Computed values

Calculations on the (110) face of intermetallic Sc3Zn2In [P4/mmm] (film thickness 11.7 Å) with r²SCAN yield a density of states within about 0.2 eV of the Fermi energy of 0.870 states/eV per atom. Calculations on intermetallic WPd4 [R-3m] with WC yield a density of states within about 0.2 eV of the Fermi energy of 1.145 states/eV per atom.